Within r2SCAN meta-GGA, NbPt2 in #71 (shear strain of +4.5% between the [100] and [001] directions) is found to have a D(E) averaged from about 0.2 eV below to about 0.2 eV above EF of 0.526 states/eV per atom, a Fermi velocity averaged over the Fermi surface of 6.405 10⁵ m/s, an energy relative to the unstrained structure of 7.839 meV per atom and a stress in shear of 3.522 GPa.

Within r2SCAN meta-GGA, BaCaCuIn in R3m is found to have a D(E) averaged from about 0.2 eV below to about 0.2 eV above EF of 0.694 states/eV per atom, a Fermi velocity averaged over the Fermi surface of 3.642 10⁵ m/s, an isotropically averaged Drude plasma energy of 2.985 eV, an ab-plane unscreened plasma frequency of 3.115 eV, an intraband plasma energy for polarisation parallel to the c axis of 2.705 eV and a direction-averaged resistivity scaling figure of merit (ρ0λ) of 26.68 10⁻¹⁶ Ω m².